Formula & Space group & Theory & Remark & Conduction-band effective mass [mₑ] \\
\hline
triclinic C$_{4}$H$_{8}$N$_{3}$O$_{4}$As & P1, No. 1 & r²SCAN+D3(BJ) & doubtful & 4.88 \\